Relaxed structures from a DFT study of a Si dangling bond (backed by two N and one O) near the interface of Si4O5N2 on Si(001)

They can include metastable forms and reference structures, such as a clean host or a free molecule. Learned potentials proposed many of the starting structures, and made any amorphous part.

A reaction's end (FH7N22O55Si154), relaxed in r2SCAN:
239
Lattice="11.5491 0 0 0 11.5491 0 -0.5436 -0.5228 28.8671" pbc="T T T"
O 10.902 7.302 0.156
O 3.298 11.334 0.331
O 0.389 11.358 0.301
Si 10.295 11.426 0.498
Si 9.29 3.85 0.564
O 5.136 6.033 0.594
Si 4.94 11.265 0.633
Si 2.186 3.566 0.652
Si 4.56 7.544 0.659
Si 5.185 3.291 0.823
Si 9.461 7.454 1.002
Si 2.26 7.596 1.014
Si 1.838 11.36 1.123
Si 9.552 1.797 1.808
O 5.54 8.077 1.848
Si 5.461 5.242 2.035
Si 1.783 5.533 2.02
Si 9.544 9.586 1.957
Si 5.477 1.469 2.138
Si 1.828 1.836 2.232
Si 9.372 5.522 2.225
Si 5.526 9.671 2.29
Si 1.808 9.43 2.378
Si 7.576 1.728 3.261
Si 11.343 1.867 3.409
Si 7.381 5.61 3.412
Si 11.394 5.565 3.426
Si 7.609 9.658 3.388
Si 3.639 5.567 3.503
Si 11.328 9.462 3.511
Si 3.687 1.733 3.63
Si 3.678 9.573 3.739
Si 7.487 3.657 4.731
Si 7.489 7.615 4.701
Si 7.573 -0.06 4.815
Si 11.345 7.505 4.809
Si 11.352 11.455 4.779
Si 3.688 3.694 4.913
Si 11.368 3.709 4.857
Si 3.688 7.519 4.871
Si 3.631 11.455 5.049
Si 9.397 7.538 6.133
Si 1.656 -0.108 6.249
Si 9.467 -0.1 6.189
Si 1.735 3.69 6.233
Si 5.634 3.679 6.212
Si 9.404 3.707 6.16
Si 1.725 7.54 6.183
Si 5.631 7.562 6.181
Si 5.648 11.433 6.218
Si 5.638 5.633 7.549
Si 9.409 5.635 7.538
Si 1.698 9.482 7.53
Si 5.607 9.488 7.547
Si 9.434 9.485 7.505
Si 1.714 1.787 7.606
Si 5.616 1.773 7.589
Si 9.444 1.8 7.566
Si 1.734 5.635 7.574
Si 3.669 1.76 8.916
Si 7.527 1.766 8.939
Si 3.687 5.639 8.912
Si 7.523 5.636 8.946
Si 11.344 5.638 8.922
Si 3.638 9.503 8.865
Si 7.528 9.497 8.905
Si 11.348 9.492 8.898
Si 11.356 1.786 8.951
Si 3.65 7.604 10.248
Si -0.183 -0.153 10.304
Si 3.649 -0.161 10.278
Si 7.515 -0.152 10.315
Si -0.182 3.7 10.287
Si 3.673 3.683 10.256
Si 7.513 3.688 10.272
Si -0.183 7.595 10.266
Si 7.522 7.59 10.275
Si 9.431 3.647 11.609
Si 1.76 3.664 11.633
Si 5.587 3.69 11.623
Si 1.738 7.568 11.649
Si 9.455 7.615 11.622
Si 5.573 7.668 11.603
Si 1.753 -0.162 11.682
Si 5.555 -0.151 11.656
Si 9.449 -0.146 11.675
Si 9.48 5.617 12.827
Si 5.527 5.701 12.838
Si 5.552 1.765 13.014
Si 1.745 5.595 12.957
Si 1.735 1.761 13.058
Si 9.434 1.766 13.052
Si 1.791 9.471 13.074
Si 5.605 9.533 13.103
Si 9.443 9.505 13.066
Si 7.514 5.772 14.018
Si -0.223 5.446 14.247
Si 3.685 5.678 14.301
Si -0.196 1.713 14.442
Si 7.47 1.729 14.378
Si 3.663 1.818 14.436
Si -0.163 9.427 14.397
Si 3.702 9.472 14.519
Si 7.549 9.639 14.501
Si 7.321 3.866 15.277
Si -0.137 7.371 15.528
Si 7.534 7.553 15.548
Si 3.6 3.816 15.745
Si -0.199 -0.234 15.815
Si 3.722 -0.094 15.819
Si -0.275 3.62 15.833
Si 3.72 7.485 15.858
Si 7.607 -0.008 16.058
Si 9.055 3.863 16.746
Si 5.615 4.453 16.79
Si 9.471 7.089 16.772
Si 5.781 6.809 16.89
Si 1.676 6.888 16.925
Si 1.734 0.179 17.029
H 1.717 1.678 17.041
Si 1.69 4.38 17.063
Si 5.566 -0.032 17.317
N 9.272 5.434 17.412
Si 9.661 -0.039 17.483
O 8.289 2.764 17.774
O 1.37 7.86 18.226
O 5.35 10.12 18.223
O 6.037 3.971 18.34
N 5.632 1.355 18.431
O 6.343 7.033 18.423
N 9.744 7.639 18.417
O 10.229 1.117 18.534
O 1.963 3.719 18.549
O 9.432 10.239 18.473
Si 6.887 2.608 18.607
Si 9.687 6.008 18.947
Si 1.83 -0.047 19.366
Si 9.362 8.939 19.432
O 11.118 5.451 19.46
N 3.545 -0.1 19.625
O 3.412 8.657 19.593
Si 4.412 9.95 19.563
Si 1.791 8.38 19.691
Si 4.525 1.329 19.802
Si 7.144 7.047 19.824
Si 10.855 1.327 20.038
N 1.033 1.492 19.952
Si 1.912 3.045 20.029
N 7.775 8.647 20.038
O 7.396 2.321 20.106
N 8.464 5.923 20.124
N 1.172 9.993 20.058
N 3.475 2.539 20.562
O 1.351 7.102 20.677
O 7.532 -0.301 20.803
Si 0.43 5.704 20.821
H 5.143 7.12 20.841
O 10.353 9.031 20.766
O 5.394 9.68 20.823
O 10.592 -0.002 20.913
O 10.137 2.509 20.89
O 5.977 6.641 20.911
O 1.311 4.3 20.973
Si 7.001 9.745 21.084
Si 7.035 1.195 21.239
Si -0.117 10.198 21.189
N 5.355 1.162 21.348
Si 9.002 5.659 21.74
H 5.721 5.253 21.839
N 10.738 5.888 22.028
H 2.887 0.58 22.095
Si 3.882 1.658 22.086
O 8.631 4.167 22.222
Si 9.246 2.681 22.262
F 5.575 4.484 22.373
O 7.999 1.65 22.451
O 8.102 6.715 22.573
O 7.307 9.286 22.618
O 0.53 10.377 22.675
Si 7.222 7.832 23.334
O 5.629 7.465 23.404
O 10.176 2.457 23.555
O 3.949 2.067 23.662
H 1.245 4.746 23.739
Si 10.949 6.183 23.72
O 10.791 7.771 24.058
Si 1.002 10.903 24.167
H 6.94 4.537 24.25
N 0.852 5.484 24.308
O 2.51 -0.056 24.369
O 3.216 8.115 24.352
O 9.64 5.557 24.465
O 0.048 0.569 24.626
Si 4.693 7.534 24.719
Si 3.576 1.053 24.919
Si 10.481 1.685 24.937
N 7.832 7.77 24.933
N 0.867 9.501 25.136
N 7.082 4.976 25.154
Si 8.366 6.095 25.319
Si 10.891 8.772 25.339
O 4.905 0.279 25.429
O 4.575 6.051 25.398
O 9.779 9.937 25.427
O 9.2 0.942 25.597
Si 2.183 8.521 25.559
N 5.369 8.64 25.845
O 10.998 2.801 25.972
Si 1.338 5.564 25.966
Si 7.052 8.847 26.049
N 7.264 10.569 26.033
O 3.019 1.96 26.14
Si 5.718 5.162 26.169
O 1.796 7.092 26.225
Si 8.892 11.037 26.24
O 2.462 4.48 26.394
Si 5.924 -0.065 26.661
O 10.857 7.92 26.709
O 2.945 9.396 26.672
N 5.084 3.688 26.796
N 8.85 6.152 26.946
Si 3.392 3.299 27.013
N -0.008 5.267 27.007
Si 4.441 9.123 27.19
O 6.485 1.315 27.304
Si -0.404 3.627 27.345
O 6.278 6.039 27.43
Si 10.44 6.517 27.419
O 7.45 8.39 27.564
O 9.224 11.03 27.832
Si 6.068 2.769 27.926
N 5.092 10.559 27.893
Si 7.612 6.8 27.953
O 0.711 2.841 28.2
O 4.365 7.908 28.236
O 9.878 3.6 28.315
O 7.419 3.464 28.481
H 1.196 7.319 28.527
N 3.179 2.997 28.73

A reaction's end (FH7N22O55Si154), relaxed in HSE06:
239
Lattice="11.5491 0 0 0 11.5491 0 -0.5436 -0.5228 28.8671" pbc="T T T"
O 10.948 7.281 0.147
O 0.417 11.342 0.33
O 3.326 11.311 0.357
Si 10.325 11.409 0.525
Si 9.332 3.821 0.569
O 5.163 6.023 0.615
Si 4.966 11.245 0.648
Si 2.222 3.555 0.662
Si 4.589 7.533 0.683
Si 5.205 3.28 0.834
Si 9.514 7.436 0.999
Si 2.292 7.576 1.049
Si 1.867 11.343 1.144
Si 9.591 1.779 1.83
O 5.573 8.064 1.867
Si 5.489 5.23 2.05
Si 1.822 5.511 2.046
Si 9.584 9.564 1.973
Si 5.504 1.456 2.147
Si 1.865 1.823 2.243
Si 9.413 5.503 2.224
Si 5.557 9.655 2.306
Si 1.839 9.415 2.402
Si 7.607 1.711 3.269
Si 11.38 1.851 3.424
Si 11.428 5.544 3.439
Si 7.42 5.592 3.416
Si 7.644 9.638 3.397
Si 3.674 5.551 3.523
Si 11.36 9.444 3.532
Si 3.72 1.716 3.643
Si 3.712 9.558 3.756
Si 7.52 3.639 4.737
Si 7.522 7.595 4.707
Si 7.606 -0.077 4.821
Si 11.376 7.484 4.821
Si 11.385 11.439 4.791
Si 3.722 3.676 4.927
Si 11.4 3.692 4.871
Si 3.719 7.503 4.885
Si 3.663 11.44 5.063
Si 9.427 7.519 6.141
Si 1.768 3.673 6.244
Si 5.669 3.661 6.221
Si 9.434 3.689 6.168
Si 1.755 7.521 6.193
Si 5.665 7.543 6.188
Si 5.682 11.415 6.224
Si 9.498 11.433 6.197
Si 1.687 11.425 6.259
Si 9.438 5.617 7.543
Si 1.728 9.464 7.536
Si 9.464 9.467 7.509
Si 1.743 1.77 7.615
Si 5.648 1.755 7.595
Si 9.473 1.782 7.573
Si 1.764 5.617 7.582
Si 5.669 5.615 7.555
Si 5.639 9.471 7.552
Si 3.699 1.741 8.919
Si 7.556 1.747 8.944
Si 3.717 5.622 8.916
Si 11.372 5.621 8.926
Si 3.668 9.486 8.867
Si 7.558 9.479 8.908
Si 11.376 9.475 8.901
Si -0.165 1.768 8.957
Si 7.553 5.619 8.95
Si 3.677 7.588 10.249
Si -0.157 -0.172 10.307
Si 3.676 -0.179 10.28
Si 7.543 -0.172 10.317
Si -0.155 3.684 10.29
Si 3.701 3.666 10.256
Si 7.54 3.67 10.272
Si -0.156 7.578 10.268
Si 7.55 7.573 10.276
Si 1.788 3.649 11.631
Si 9.457 3.631 11.608
Si 5.614 3.671 11.62
Si 1.764 7.552 11.649
Si 9.481 7.599 11.622
Si 5.6 7.653 11.601
Si 1.779 -0.181 11.682
Si 5.582 -0.171 11.655
Si 9.475 -0.165 11.676
Si 9.504 5.602 12.824
Si 5.552 5.683 12.829
Si 5.578 1.747 13.008
Si 9.459 1.75 13.048
Si 1.771 5.58 12.954
Si 1.759 1.745 13.053
Si 1.816 9.452 13.075
Si 5.629 9.514 13.102
Si 9.464 9.486 13.067
Si 7.535 5.758 14.01
Si -0.199 5.431 14.24
Si 3.714 5.662 14.292
Si -0.172 1.699 14.434
Si 7.495 1.712 14.37
Si 3.688 1.8 14.426
Si -0.141 9.409 14.395
Si 3.726 9.448 14.516
Si 7.569 9.622 14.502
Si 7.345 3.851 15.266
Si -0.116 7.351 15.525
Si 7.55 7.531 15.545
Si 3.625 3.798 15.726
Si -0.182 -0.246 15.804
Si 3.74 -0.112 15.806
Si -0.254 3.608 15.821
Si 3.75 7.458 15.854
Si 7.623 -0.021 16.05
Si 9.075 3.851 16.737
Si 5.636 4.431 16.774
Si 9.486 7.067 16.762
Si 5.807 6.781 16.899
Si 1.703 6.862 16.912
Si 1.752 0.173 17.009
H 1.735 1.672 17.003
Si 1.717 4.356 17.044
Si 5.576 -0.043 17.309
N 9.293 5.417 17.409
Si 9.677 -0.051 17.472
O 8.302 2.745 17.753
O 1.401 7.828 18.211
O 5.364 10.117 18.213
O 6.05 3.944 18.323
N 5.641 1.346 18.416
O 6.372 6.973 18.436
N 9.736 7.628 18.404
O 10.237 1.094 18.536
O 1.995 3.68 18.521
O 9.447 10.223 18.451
Si 6.904 2.587 18.587
Si 9.703 6.001 18.941
Si 1.845 -0.062 19.344
Si 9.38 8.934 19.42
O 11.13 5.453 19.453
N 3.558 -0.097 19.607
O 3.422 8.671 19.557
Si 4.427 9.948 19.553
Si 1.818 8.364 19.671
Si 4.537 1.326 19.784
Si 7.192 7.055 19.814
N 1.043 1.471 19.93
Si 10.869 1.301 20.036
Si 1.91 3.021 20.004
N 7.794 8.653 20.034
N 1.191 9.979 20.033
O 7.413 2.292 20.084
N 8.493 5.922 20.128
N 3.476 2.53 20.569
O 1.358 7.099 20.658
O 10.379 9.021 20.742
O 7.555 -0.318 20.841
Si 0.45 5.7 20.807
O 5.404 9.717 20.815
O 10.623 -0.025 20.913
O 10.15 2.471 20.9
O 1.306 4.279 20.922
F 6.057 6.76 20.882
Si 7.002 9.732 21.091
Si 7.048 1.181 21.228
Si -0.084 10.176 21.174
N 5.367 1.171 21.325
H 3.691 4.761 21.667
Si 9.034 5.652 21.742
N 10.767 5.889 22.026
H 2.899 0.517 22.076
Si 3.882 1.603 22.074
O 8.663 4.155 22.219
Si 9.262 2.662 22.268
H 4.359 5.977 22.293
O 7.985 1.668 22.446
O 3.642 5.349 22.424
O 8.111 6.685 22.578
O 7.293 9.244 22.616
O 0.57 10.345 22.659
Si 7.226 7.795 23.339
O 5.64 7.407 23.418
O 3.983 2.01 23.645
O 10.165 2.415 23.572
H 1.662 5.417 23.662
Si 10.983 6.187 23.721
O 10.761 7.78 24.032
Si 1.03 10.866 24.155
N 0.89 5.512 24.32
O 2.526 -0.071 24.371
H 7.081 4.377 24.354
O 3.243 8.072 24.383
O 9.688 5.544 24.476
O 0.056 0.518 24.606
Si 4.721 7.502 24.747
Si 3.602 1.027 24.92
Si 10.505 1.641 24.942
N 7.838 7.742 24.937
N 0.899 9.459 25.122
N 7.134 4.951 25.183
Si 8.409 6.085 25.322
Si 10.916 8.745 25.33
O 4.923 0.247 25.439
O 4.631 6.029 25.438
O 9.803 9.9 25.472
O 9.232 0.903 25.619
Si 2.212 8.486 25.585
N 5.391 8.622 25.86
O 11.037 2.741 25.984
Si 1.373 5.551 25.976
O 3.066 1.954 26.131
Si 7.073 8.825 26.06
N 7.289 10.546 26.053
Si 5.768 5.137 26.198
O 1.871 7.063 26.286
Si 8.918 11.007 26.273
O 2.497 4.469 26.411
Si 5.941 -0.091 26.672
O 10.922 7.875 26.686
O 2.971 9.386 26.68
N 5.125 3.667 26.813
N 8.892 6.152 26.945
Si 3.427 3.288 27.015
N 0.013 5.23 26.983
Si 4.462 9.105 27.206
O 6.494 1.289 27.314
Si -0.376 3.592 27.341
Si 10.484 6.492 27.413
O 6.332 6.013 27.455
O 7.479 8.37 27.57
Si 6.094 2.74 27.945
N 5.114 10.538 27.908
O 9.244 11.008 27.864
Si 7.662 6.788 27.958
O 0.733 2.835 28.224
O 9.898 3.571 28.3
O 4.383 7.901 28.261
O 7.447 3.413 28.512
H 1.23 7.285 28.56
N 3.209 2.982 28.732

A reaction's end (FH7N22O55Si154), relaxed in HSE06:
239
Lattice="11.5491 0 0 0 11.5491 0 -0.5436 -0.5228 28.8671" pbc="T T T"
O 10.933 7.274 0.155
O 0.412 11.345 0.329
O 3.321 11.315 0.353
Si 10.321 11.411 0.522
Si 9.32 3.823 0.569
O 5.164 6.026 0.617
Si 4.962 11.248 0.644
Si 2.214 3.557 0.663
Si 4.588 7.534 0.686
Si 5.198 3.284 0.829
Si 9.496 7.436 1
Si 2.289 7.577 1.043
Si 1.864 11.345 1.142
Si 9.585 1.781 1.829
O 5.567 8.066 1.873
Si 1.817 5.514 2.045
Si 9.577 9.565 1.97
Si 5.5 1.459 2.142
Si 5.484 5.229 2.052
Si 1.861 1.825 2.243
Si 9.404 5.503 2.226
Si 5.552 9.659 2.306
Si 1.835 9.416 2.397
Si 7.602 1.713 3.268
Si 11.376 1.853 3.422
Si 11.422 5.547 3.437
Si 7.414 5.591 3.42
Si 7.64 9.641 3.397
Si 3.669 5.554 3.523
Si 11.356 9.445 3.527
Si 3.718 1.719 3.642
Si 3.707 9.561 3.754
Si 7.517 3.639 4.739
Si 7.52 7.598 4.707
Si 7.603 -0.074 4.821
Si 11.374 7.487 4.819
Si 11.382 11.441 4.788
Si 3.72 3.679 4.926
Si 11.397 3.695 4.869
Si 3.718 7.507 4.884
Si 3.661 11.443 5.061
Si 9.425 7.521 6.14
Si 1.766 3.675 6.242
Si 5.666 3.663 6.221
Si 9.432 3.691 6.167
Si 1.754 7.524 6.191
Si 5.663 7.546 6.188
Si 5.68 11.417 6.223
Si 9.496 11.436 6.195
Si 1.685 11.427 6.257
Si 9.438 5.62 7.543
Si 1.728 9.467 7.534
Si 9.464 9.47 7.508
Si 1.744 1.772 7.612
Si 5.648 1.757 7.595
Si 9.474 1.784 7.572
Si 1.764 5.62 7.581
Si 5.669 5.618 7.555
Si 5.639 9.473 7.552
Si 3.699 1.744 8.918
Si 7.558 1.75 8.943
Si 3.718 5.625 8.915
Si 11.373 5.623 8.925
Si 3.668 9.488 8.867
Si 7.559 9.482 8.908
Si 11.377 9.478 8.899
Si -0.164 1.771 8.955
Si 7.553 5.622 8.95
Si 3.679 7.59 10.249
Si -0.153 -0.168 10.305
Si 3.679 -0.176 10.28
Si 7.546 -0.168 10.318
Si -0.152 3.686 10.287
Si 3.704 3.667 10.255
Si 7.543 3.672 10.272
Si -0.153 7.581 10.266
Si 7.553 7.576 10.276
Si 9.462 3.632 11.607
Si 1.791 3.65 11.63
Si 5.617 3.672 11.62
Si 1.766 7.555 11.648
Si 9.485 7.603 11.621
Si 5.602 7.655 11.601
Si 1.782 -0.177 11.682
Si 5.585 -0.168 11.655
Si 9.48 -0.161 11.675
Si 9.514 5.604 12.821
Si 5.556 5.685 12.828
Si 5.582 1.75 13.01
Si 9.464 1.752 13.049
Si 1.775 5.582 12.952
Si 1.764 1.748 13.054
Si 1.819 9.456 13.073
Si 5.635 9.517 13.102
Si 9.472 9.491 13.066
Si 7.544 5.757 14.003
Si -0.192 5.434 14.241
Si 3.717 5.662 14.291
Si -0.166 1.703 14.436
Si 7.501 1.714 14.372
Si 3.693 1.804 14.429
Si -0.134 9.413 14.396
Si 3.73 9.454 14.514
Si 7.578 9.625 14.499
Si 7.353 3.854 15.264
Si -0.107 7.356 15.527
Si 7.565 7.531 15.534
Si 3.63 3.802 15.732
Si -0.173 -0.242 15.807
Si 3.746 -0.109 15.809
Si -0.247 3.612 15.824
Si 3.757 7.462 15.845
Si 7.631 -0.021 16.052
Si 9.081 3.851 16.738
Si 5.645 4.438 16.772
Si 9.497 7.065 16.764
Si 5.818 6.791 16.881
Si 1.715 6.868 16.912
Si 1.759 0.18 17.016
H 1.743 1.68 17.008
Si 1.722 4.364 17.05
Si 5.584 -0.042 17.31
N 9.302 5.416 17.413
Si 9.687 -0.05 17.476
O 8.307 2.744 17.751
O 1.427 7.834 18.218
O 5.369 10.115 18.215
O 6.06 3.949 18.318
N 5.649 1.345 18.417
O 6.386 7.019 18.409
N 9.756 7.626 18.404
O 10.251 1.097 18.535
O 1.988 3.708 18.537
O 9.458 10.222 18.452
Si 6.909 2.59 18.588
Si 9.708 6.002 18.945
Si 1.856 -0.053 19.353
Si 9.389 8.93 19.419
O 11.138 5.454 19.464
N 3.569 -0.107 19.612
O 3.448 8.65 19.597
Si 4.439 9.948 19.558
Si 1.829 8.367 19.68
Si 4.548 1.322 19.789
Si 7.176 7.046 19.815
N 1.058 1.483 19.936
Si 10.883 1.308 20.035
Si 1.936 3.036 20.017
N 7.805 8.646 20.032
N 1.208 9.98 20.039
O 7.421 2.299 20.083
N 8.493 5.925 20.128
N 3.494 2.523 20.554
O 1.381 7.095 20.669
O 10.391 9.021 20.741
O 7.558 -0.311 20.817
Si 0.457 5.702 20.816
H 5.17 7.133 20.805
O 5.423 9.682 20.813
O 10.637 -0.022 20.906
O 10.166 2.476 20.901
O 6 6.656 20.895
O 1.335 4.295 20.957
Si 7.027 9.736 21.083
Si 7.056 1.188 21.226
Si -0.076 10.179 21.174
N 5.377 1.157 21.329
Si 9.034 5.656 21.741
H 5.703 5.267 21.814
N 10.769 5.891 22.029
H 2.916 0.554 22.082
Si 3.904 1.638 22.073
O 8.677 4.158 22.209
Si 9.269 2.666 22.265
F 5.539 4.507 22.346
O 8.006 1.657 22.44
O 8.123 6.701 22.576
O 7.325 9.266 22.612
O 0.57 10.347 22.662
Si 7.24 7.817 23.334
O 5.65 7.457 23.413
O 3.98 2.037 23.65
O 10.176 2.431 23.57
H 1.291 4.766 23.722
Si 10.972 6.175 23.723
O 10.813 7.758 24.074
Si 1.028 10.88 24.156
H 6.967 4.519 24.265
N 0.868 5.468 24.312
O 2.527 -0.061 24.364
O 3.245 8.091 24.366
O 9.658 5.551 24.456
O 0.059 0.534 24.603
Si 4.722 7.517 24.732
Si 3.604 1.036 24.913
Si 10.503 1.653 24.942
N 7.847 7.758 24.934
N 0.897 9.481 25.132
N 7.112 4.964 25.163
Si 8.39 6.089 25.316
O 4.922 0.251 25.431
O 4.615 6.038 25.412
Si 10.923 8.753 25.354
O 9.805 9.907 25.467
O 9.233 0.91 25.619
Si 2.208 8.494 25.566
N 5.391 8.623 25.861
O 11.039 2.757 25.981
Si 1.359 5.54 25.966
O 3.062 1.952 26.131
Si 7.073 8.831 26.058
N 7.287 10.552 26.052
Si 5.754 5.149 26.184
O 1.819 7.066 26.228
Si 8.917 11.013 26.269
O 2.486 4.46 26.391
Si 5.937 -0.086 26.667
O 10.904 7.896 26.718
O 2.966 9.362 26.685
N 5.113 3.679 26.809
N 8.883 6.148 26.939
Si 3.421 3.288 27.013
N 0.012 5.237 27.002
Si 4.462 9.101 27.206
O 6.483 1.297 27.309
Si -0.384 3.598 27.347
O 6.319 6.018 27.446
Si 10.473 6.496 27.419
O 7.476 8.372 27.567
Si 6.084 2.749 27.938
N 5.107 10.541 27.903
O 9.243 11.013 27.861
Si 7.651 6.787 27.952
O 0.722 2.834 28.228
O 9.885 3.568 28.298
O 4.39 7.9 28.266
O 7.435 3.421 28.512
H 1.231 7.283 28.551
N 3.199 2.989 28.729
